Computed values

bare W(110), reaction SiMe2(nOct)(NMe2) → SiMe2(nOct)* + NMe2* (SiMe2(nOct)(NMe2) = (dimethylamino)dimethyl(octyl)silane), 1.48 nm² cell, gas at 10 Pa | transition-state theory on optB88-vdW//r2SCAN+rVV10 (remark: r2SCAN+rVV10 missed its lab check on sticking probabilities; a lower path may exist; crowded by its periodic images; with estimated vibrations) | lg(k/s⁻¹) for the reaction starting from the adsorbed state, 250 °C 3.5
a-Al₂O₃ (7.2 OH/nm²), reaction O-H* + Mo(PhEt)2 → O-Mo(PhEt)(PhEt·H)* (Mo(PhEt)2 = bis(ethylbenzene)molybdenum) at a full inhibitor layer of acetylacetone (enol) (bound by Hacac + OH* → C5H7O2* + H2O; 3.6 per nm²), less one molecule per cell,, in-plane cell area 1.11 nm², pressure of the gas 10 Pa | transition-state theory on HSE06-D3(BJ)//r2SCAN+rVV10 (remark: not checked against measurements; a lower path may exist; an unconfirmed saddle; crowded by its periodic images; one patch of a glass that a learned potential made; the slab has a lower form; with estimated vibrations) | lg(k/s⁻¹) for the reaction starting from the adsorbed state, 250 °C -19.8
a-SiO₂ (4.1 OH/nm²), reaction [C5H7O2]* + MoO2Cl2 → Cl* + [C5H7O2]MoO2Cl* at a full inhibitor layer of acetylacetone (enol) (bound by Hacac → C5H7O2* + H*; 0.7 per nm²), in-plane cell area 1.45 nm², pressure of the gas 10 Pa | transition-state theory on rev-vdW-DF2//r2SCAN+rVV10 (remark: not checked against measurements; one patch of a glass that a learned potential made; the slab has a lower form; with estimated vibrations) | lg(k/s⁻¹) for the reaction starting from the adsorbed state, 400 °C 1.6
a-Si₃N₄ with 4.3 NH₂/nm² and 4.3 NH/nm², reaction N-H* + HfCp(NMe2)3 → N-Hf(C5H5)(NMe2)2* + HNMe2 (HfCp(NMe2)3 = (cyclopentadienyl)tris(dimethylamido)hafnium) at a full inhibitor layer of butylamine (bound by BuNH2 → C4H11N*; 1.7 per nm²), less one molecule per cell,, in-plane cell area 1.16 nm², pressure of the gas 10 Pa | transition-state theory on optB88-vdW//r2SCAN+rVV10 (remark: not checked against measurements; its edge-sharing tetrahedra may be unusually reactive; one patch of a glass that a learned potential made; the slab has a lower form; with estimated vibrations) | lg(k/s⁻¹) for the reaction starting from the adsorbed state, 250 °C 0.9
amorphous HfO2 with 6.7 OH per nm², reaction [C2H5O]* + Hf(NMe2)4 → NMe2* + [C2H5O]Hf(NMe2)3 (Hf(NMe2)4 = tetrakis(dimethylamido)hafnium) at a full inhibitor layer of ethanol (bound by EtOH + OH* → C2H5O* + H2O; 5.9 per nm²), less one molecule per cell,, 1.19 nm² cell, gas at 10 Pa | transition-state theory on rev-vdW-DF2//r2SCAN+rVV10 (remark: not checked against measurements; a higher saddle may lie on the way; an unconfirmed saddle; one patch of a glass that a learned potential made; with estimated vibrations) | lg(k/s⁻¹) for the reaction starting from the adsorbed state, 250 °C -16.6
pristine Ru(0001), reaction Mo(cht)(CO)3 → Mo(cht)(CO)2* + CO* (Mo(cht)(CO)3 = tricarbonyl(cycloheptatriene)molybdenum), in-plane cell area 1.01 nm², pressure of the gas 10 Pa | transition-state theory on rev-vdW-DF2//r2SCAN+rVV10 (remark: this method missed its lab check on sticking probabilities; a higher saddle may lie on the way; a lower path may exist; the adsorbed molecule has a nearly broken bond) | lg(k/s⁻¹) for the reaction starting from the adsorbed state, 250 °C 6.6